Simulation summary

HfZrPd2Au2In2 (space group P-4m2)
functional: DFT-r2SCAN
real part of the relative permittivity at 633 nm: 0.35
imaginary part of the dielectric constant at a wavelength of 633 nm: 13

D019 Zr3Al
functional: DFT-r2SCAN
real part of the relative permittivity at 633 nm: 2.1
imaginary part of the dielectric constant at a wavelength of 633 nm: 24

orthorhombic Sr2AgIn5 (space group Cmcm, no. 63)
functional: DFT-r2SCAN
real part of the relative permittivity at 633 nm: -5.8
imaginary part of the dielectric constant at a wavelength of 633 nm: 25

tetragonal CaPtP (space group I4_1md, no. 109)
functional: DFT-r2SCAN
real part of the relative permittivity at 633 nm: 4.7
imaginary part of the dielectric constant at a wavelength of 633 nm: 16

tetragonal Ca5AgAl2 (space group I4/mcm, no. 140)
functional: DFT-r2SCAN
real part of the relative permittivity at 633 nm: -11
imaginary part of the dielectric constant at a wavelength of 633 nm: 11

hexagonal Co (cobalt) (space group P6/mmm, no. 191)
functional: DFT-r2SCAN
real part of the relative permittivity at 633 nm: -17
imaginary part of the dielectric constant at a wavelength of 633 nm: 30

tetragonal Co2RhIr (space group I-4m2, no. 119)
functional: DFT-r2SCAN
real part of the relative permittivity at 633 nm: -5.2
imaginary part of the dielectric constant at a wavelength of 633 nm: 45

hexagonal PdIn2Ga3 (space group P6_3/mmc, no. 194)
functional: DFT-r2SCAN
real part of the relative permittivity at 633 nm: -36
imaginary part of the dielectric constant at a wavelength of 633 nm: 27

La2PdCu (space group P21/m)
functional: DFT-r2SCAN
real part of the relative permittivity at 633 nm: -4.8
imaginary part of the dielectric constant at a wavelength of 633 nm: 13

monoclinic AuBiSb2 (space group C2/m, no. 12)
functional: r2SCAN+rVV10
real part of the relative permittivity at 633 nm: -35
imaginary part of the dielectric constant at a wavelength of 633 nm: 25

hexagonal SrRuGe3 (space group P6_3/mmc, no. 194)
functional: DFT-r2SCAN
real part of the relative permittivity at 633 nm: 27
imaginary part of the dielectric constant at a wavelength of 633 nm: 21

monoclinic Tl2Te2Se3 (space group C2/m, no. 12)
functional: r2SCAN+rVV10
real part of the relative permittivity at 633 nm: 7.9
imaginary part of the dielectric constant at a wavelength of 633 nm: 7.6

Y2NiAu (space group P21/m)
functional: DFT-r2SCAN
real part of the relative permittivity at 633 nm: -4.5
imaginary part of the dielectric constant at a wavelength of 633 nm: 18

orthorhombic Sr4Rh (space group Cmce, no. 64)
functional: r2SCAN+rVV10
real part of the relative permittivity at 633 nm: -4.8
imaginary part of the dielectric constant at a wavelength of 633 nm: 7.7

monoclinic Zr2ZnP (space group P2_1/m, no. 11)
functional: DFT-r2SCAN
real part of the relative permittivity at 633 nm: 4.6
imaginary part of the dielectric constant at a wavelength of 633 nm: 17

Sc2Ir5P2 (space group P4/mmm)
functional: DFT-r2SCAN
real part of the relative permittivity at 633 nm: 9.9
imaginary part of the dielectric constant at a wavelength of 633 nm: 32

orthorhombic LaPd6Cu6 (space group Immm, no. 71)
functional: DFT-r2SCAN
real part of the relative permittivity at 633 nm: -4.5
imaginary part of the dielectric constant at a wavelength of 633 nm: 19

hexagonal ScRh3B2 (space group P6/mmm, no. 191)
functional: DFT-r2SCAN
real part of the relative permittivity at 633 nm: -0.16
imaginary part of the dielectric constant at a wavelength of 633 nm: 18

tetragonal Y2MnZnC (space group P4/mmm, no. 123)
functional: DFT-r2SCAN
real part of the relative permittivity at 633 nm: 4.7
imaginary part of the dielectric constant at a wavelength of 633 nm: 18

tetragonal Ca2Pt4ZnSn3 (space group P-4m2, no. 115)
functional: DFT-r2SCAN
real part of the relative permittivity at 633 nm: -9.4
imaginary part of the dielectric constant at a wavelength of 633 nm: 9.7

tetragonal Bi (bismuth) (space group I4/mmm, no. 139)
functional: r2SCAN+rVV10
real part of the relative permittivity at 633 nm: -17
imaginary part of the dielectric constant at a wavelength of 633 nm: 9.2

tetragonal Hf2WSi2 (space group P4/mbm, no. 127)
functional: DFT-r2SCAN
real part of the relative permittivity at 633 nm: 3.6
imaginary part of the dielectric constant at a wavelength of 633 nm: 20

tetragonal La2Pd3InSn4 (space group P-4m2, no. 115)
functional: DFT-r2SCAN
real part of the relative permittivity at 633 nm: 0.35
imaginary part of the dielectric constant at a wavelength of 633 nm: 22

MoRu5Ga4 (space group P4/mmm)
functional: DFT-r2SCAN
real part of the relative permittivity at 633 nm: 5.9
imaginary part of the dielectric constant at a wavelength of 633 nm: 20